Simulation summary

hydroxylated alpha-phase Al2O3 (0001) with 15.3 × 10¹⁴ bridging OH groups per cm², O atom (in a molecule with no bond to the surface; bonded to H and C; donating an H bond to O) of intact adsorbed tBuCOOH, surface coverage 0.73 nm⁻² by PBEsol ΔSCF on r2SCAN+rVV10 geometries -> E_B(O 1s) (adsorbate-free surface E_vac = 0, calibrated to one experimental line) 537.35 eV, O 1s relative binding energy (substrate line set to zero) 3.01 eV
hydroxylated (-111) surface of monoclinic HfO2 with 2.3 terminal and 2.3 bridging OH groups per nm², O atom (in COS; bonded to C, and to Hf of the surface; accepting an H bond from O) of reacted COS (turned into CHO2S (with OH from the slab, on Hf)), surface coverage 0.76 nm⁻² by r2SCAN ΔSCF on r2SCAN+rVV10 geometries (remark: its lab check passed, but had no case like this; other products may be lower) -> E_B(O 1s) (adsorbate-free surface E_vac = 0, calibrated to one experimental line) 537.52 eV, O 1s relative binding energy (substrate line set to zero) 2.31 eV, initial-state contribution to the O 1s core-level shift relative to the substrate peak 1.41 eV, final-state component of the O 1s CLS (referenced to the substrate line) 0.90 eV
bare α-quartz SiO2(0001), closed by siloxane bridges, surface O atom (bonded to Si, and to Hf of the adsorbate; 1.5 Å above the adsorbate-free surface's top heavy atom) beside the adsorbed product of the step Hf(NEtMe)4 → Hf(NEtMe)3* + NEtMe*, coverage 0.70 per nm² by PBEsol ΔSCF on r2SCAN+rVV10 geometries (remark: its lab check passed, but had no case like this; the product may have lower forms) -> E_B(O 1s) (adsorbate-free surface E_vac = 0, calibrated to one experimental line) 535.70 eV, O 1s relative binding energy (substrate line set to zero) -2.58 eV